Mg12IrIn6 (R-3) / DFT (r2SCAN) / imaginary part of the dielectric constant due to interband transitions at 0.5 eV: 171 / imaginary part of the dielectric constant due to interband transitions at 0.75 eV: 111 / imaginary part of the dielectric constant due to interband transitions at 1 eV: 79 / imaginary part of the dielectric constant due to interband transitions at 1.25 eV: 55 / imaginary part of the dielectric constant due to interband transitions at 1.5 eV: 37 / imaginary part of the dielectric constant due to interband transitions at 2 eV: 22
BaCaZrSnO₆ (F4̄3m) / DFT (r2SCAN) / r2SCAN band gap without spin-orbit coupling: 4.82 eV
NiMnNp₂S₅ (Cmc2₁) / DFT (r2SCAN) / net magnetic moment μ: 1.22 μB per atom
C16H19BrO3S (P-1) / r2SCAN+rVV10 shifted to the HSE06 gap / energy at which direct absorption first reaches 1 per micrometre: 4.43 eV / calculated E_onset − Eg: 0.23 eV / energy at which direct absorption first reaches 10 per micrometre: 4.54 eV / α_direct at λ = 589 nm: 0.00 per μm / ideal solar cell efficiency η (thickness L = 0.5 μm, direct absorption): 0.0 %
Sc₇Fe₂Te₂ (Imm2) / DFT (r2SCAN) / formation energy per atom: -0.49 eV atom⁻¹
AcSBr (P2₁/c) / r2SCAN+rVV10 / electron effective mass for density of states calculations: 1.3 m₀ / CB effective density of states at 300 K: 3.5e+19 cm⁻³ / spacing of the two lowest CBs: 0.18 eV / hole mass: 1.2 m₀ / valence band DOS mass: 4.5 m₀ / VB effective density of states at 300 K: 2.4e+20 cm⁻³
BaPt₂SnSb (P2₁/m) / DFT (r2SCAN) / density of states at the Fermi level with spin-orbit coupling: 0.42 per eV per atom
RbPbMn₂Cl₈ (P3̄) / r2SCAN+U+rVV10 / VB effective density of states at 300 K: 4.2e+20 cm⁻³ / E(VB) − E(VB−1) in the spin channel of the valence-band maximum: 0.00 eV / depth of the opposite-spin valence-band top below the VBM: 0.21 eV